When SrCaCu2O4 (#123) is calculated with MACE-MPA-0 (machine-learned potential), the atomic volume is 13 Å^3/atom.

We ran DFT (PBE) on Rb3Cl2Br (#187) and found that its length of lattice vector a is 4.668 Å, its unit cell dimension c is 12.52 Å, its calculated density is 2.863 g/cm^3, its average nearest-neighbour interatomic distance is 3.388 Å, its shortest Br–neighbor distance in the first coordination shell is 3.466 Å and its distance from Br to its farthest first-shell neighbor is 3.466 Å.

When Cr6Fe16Si7 (#225) is calculated with DFT (PBE), the atomic volume is 12 Å^3/atom.

When HfZr2N3 (P-3m1) is calculated with SevenNet-l3i5 (machine-learned potential), the polycrystalline shear modulus in the Voigt-Reuss-Hill approximation is 124.0 GPa, the aggregate Young's modulus Y (VRH) is 318.7 GPa, the elastic stiffness constant C11 is 413.2 GPa, the elastic stiffness constant C12 is 163.7 GPa, the elastic stiffness constant C13 is 177.4 GPa and the elastic stiffness constant C33 is 363.3 GPa.

When Cs2AgYF6 (#123) (P4/mmm-ordered, unlike-pair fraction 67%) is calculated with PET-OMAD-S (machine-learned potential), the energy relative to the ordered Fm-3m structure is 30.08 meV per atom.

We ran MACE-MPA-0 (machine-learned potential) on Ba2SrSn3O9 (#65) and found that its polycrystalline shear modulus in the Voigt-Reuss-Hill approximation is 82.65 GPa, its aggregate Young's modulus Y (VRH) is 205.8 GPa, its Poisson's ratio (Hill) is 0.245, its polycrystalline longitudinal elastic wave velocity vl is 6.071 km s⁻¹, its transverse elastic wave velocity in the polycrystal is 3.529 km s⁻¹ and its Debye temperature from elastic wave velocities is 479.3 K.

When titanium dioxide (#136) (with the lattice vectors of SnO2) is calculated with DFT-LDA, the calculated Eg^dir is 1.475 eV. In experiments on unstrained TiO2 (rutile, P42/mnm), the smallest direct gap is 3.2 eV.

We ran rSCAN on a 2D slab of indium(III) bromide and found that its EA is 4.2 eV.

We ran DFT (PBEsol) on Cu3Al2S6 (#146) and found that its density of states within about 0.4 eV of the Fermi energy is 0.517 states/eV per atom.

When BaCaAl7Ga (#3) (ε_biax = -1% in the (010) plane) is calculated with DFT (PBE), the distance from Ca to its farthest first-shell neighbor is 3.587 Å and the (010) out-of-plane strain is 0.845 %.

When γ-TiCu (P4/nmm) (at 3 GPa) is calculated with DFT (PBE), the density of states within about 0.2 eV of the Fermi energy is 0.583 states/eV per atom and the mean carrier speed at the Fermi energy is 3.849 10⁵ m/s.

We ran PET-OMAD-S+D3(BJ) (machine-learned potential) on Sc5In2GaN8 (#8) (-0.75% uniaxial deformation along [100]) and found that its atomic volume is 11 Å^3/atom.

We ran DFT-LDA on ordered In0.375Al0.625N (#156) and found that its calculated bandgap energy is 0.4 eV.

When Cu3Se2 (#35) is calculated with DFT (PBE) (remark: doubtful: it relaxed to a cell whose proportions differ from the given one's by over 8%), the density of states within about 0.2 eV of the Fermi energy is 0.856 states/eV per atom.

We ran r2SCAN meta-GGA on α-lithium oxide (under 1.5 GPa) and found that its calculated Eg^dir is 6.505 eV.

We ran r2SCAN meta-GGA on PtPdIr2Si4 (Pm) and found that its total DOS at the Fermi energy is 0.132 states/eV per atom.

When PbCdI4 (P3m1) (+3.6% biaxial strain in the (0001) plane) is calculated with DFT-LDA, the calculated Eg^dir is 1.755 eV.

When MoSSe (#187) (P-6m2-ordered, unlike-pair fraction 5%) is calculated with GFN1-xTB (tight binding) (remark: doubtful: it relaxed to a cell whose proportions differ from the given one's by over 8%), the atomic volume is 19 Å^3/atom.

When CaF2-type nickel disilicide is calculated with DFT (PBEsol), the density of states within about 0.2 eV of the Fermi energy is 0.298 states/eV per atom and the mean carrier speed at the Fermi energy is 6.647 10⁵ m/s.

When CuY2SnS6 (#187) is calculated with PET-OMat-S (machine-learned potential), the atomic volume is 24 Å^3/atom.

When Na2Hf3Cl8 (#160) (+4.5% (11-20) biaxial strain, out-of-plane dimension fixed) is calculated with PBE0@PBE, the calculated bandgap energy is 1.6 eV.

We ran PBE+D3(BJ) on MgPbS2 (Pmmn) (+2% uniaxial strain along [100], other dimensions held) and found that its calculated Eg^dir is 1.559 eV.

When ordered W0.5Mo0.5Si2 (#67) (ε_biax = +1% in the (010) plane) is calculated with optB88-vdW, the density of states within about 0.4 eV of the Fermi energy is 0.130 states/eV per atom, the elastic strain energy is 3.831 meV per atom and the mean in-plane stress (negative in compression) is 4.424 GPa.

We ran RPBE on TiNiAl2 (#225) (under 4.5 GPa) and found that its density of states within about 0.2 eV of the Fermi energy is 0.981 states/eV per atom, its mean carrier speed at the Fermi energy is 2.387 10⁵ m/s and its DOS spin polarization near EF is 22.26 %.